Simulation summary

S substituting for Te (site 1 of 2) in Cd5Se3Te2 (Cm) (1 in 6) was studied in PET-OMat-S (machine-learned potential), where its ΔE_sub equals -0.42 eV.
Within DFT-r2SCAN, VSnO2 (R-3m, No. 166) is found to have a N(E) within ~0.4 eV of EF of 0.423 states/eV per atom, a spin polarisation near the Fermi level of 72.45 % and a highest spin magnetic moment among all atomic sites of 1.657 μ_B.
Within DFT-r2SCAN, the (10-10) C14 Laves phase CaCd2 surface (15.4 Å film) is found to have a mean NN distance of 3.079 angstrom, a slab thickness between the outermost nuclei of 14.25 angstrom and a minimum interatomic distance of 2.911 angstrom.
Within r2SCAN+rVV10, the point defect Nb(Sb) in SnSb2Te4 (R-3m, No. 166) (1 in 8) is found to have a ΔE_sub of -0.26 eV.